Calculated properties

- HfO2 [Pca21], Si on Hf's site next to interstitial H: DFT (r2SCAN) binding energy of the complex (positive = bound) for Si_Hf^{0} + H_i^{+1} ⇌ (Si_Hf–H_i)^{+1} 0.76 eV, binding energy of the complex (positive = bound) for Si_Hf^{0} + H_i^{-1} ⇌ (Si_Hf–H_i)^{-1} 1.56 eV
- monoclinic zirconium oxide [P21/c], (La_Zr + Sr_Zr) complex: PBE0 (remark: the host may rearrange around La_Zr–Sr_Zr(-1); the host may rearrange around Sr_Zr(0)) binding energy of the complex (positive = bound) for La_Zr^{-1} + Sr_Zr^{0} ⇌ (La_Zr–Sr_Zr)^{-1} 0.72 eV
- α-quartz silicon(IV) oxide [P3221], (Zr_Si + V_Si) complex: hybrid DFT (HSE06) (remark: Zr_Si–v_Si(-4) can rearrange into a lower defect; Zr_Si–v_Si(-4) has rearranged away from the named sites; Zr_Si–v_Si(-4) may not be converged; Zr_Si–v_Si can rearrange into a lower defect; v_Si(-4) may not be converged) binding energy of the complex (positive = bound) for Zr_Si^{0} + V_Si^{-4} ⇌ (Zr_Si–V_Si)^{-4} 1.46 eV
- monoclinic ordered Hf0.5Zr0.5O2 [Pc], (La_Zr + W_Hf) complex, ordered alloy structure: hybrid DFT (HSE06) (remark: some electrons of La_Zr–W_Hf(-5) may be the host's own; La_Zr–W_Hf(-5) may not be converged; some electrons of W_Hf(-4) may be the host's own) binding energy of the complex (positive = bound) for La_Zr^{-1} + W_Hf^{-4} ⇌ (La_Zr–W_Hf)^{-5} -0.19 eV
- beta-Ga2O3 [C2/m], F on O's site next to Fe on Ga's site: hybrid DFT (HSE06) binding energy of the complex (positive = bound) for F_O^{+1} + Fe_Ga^{+1} ⇌ (F_O–Fe_Ga)^{+2} -0.31 eV, binding energy of the complex (positive = bound) for F_O^{+1} + Fe_Ga^{0} ⇌ (F_O–Fe_Ga)^{+1} 0.01 eV, binding energy of the complex (positive = bound) for F_O^{+1} + Fe_Ga^{-1} ⇌ (F_O–Fe_Ga)^{0} 0.75 eV
- alpha-aluminium oxide, (Cl_O + Si_Al) complex: PBE0 binding energy of the complex (positive = bound) for Cl_O^{+1} + Si_Al^{+1} ⇌ (Cl_O–Si_Al)^{+2} -0.44 eV, binding energy of the complex (positive = bound) for Cl_O^{+1} + Si_Al^{-1} ⇌ (Cl_O–Si_Al)^{0} 1.48 eV
- 4H-carborundum, (Cl_C + Mg_Si) complex: hybrid DFT (HSE06) binding energy of the complex (positive = bound) for EF at the VBM 1.65 eV, binding energy of the complex (positive = bound) for EF at midgap 3.81 eV, binding energy of the complex (positive = bound) for EF at the CBM 1.59 eV, binding energy of the complex (positive = bound) for neutral defects 6.02 eV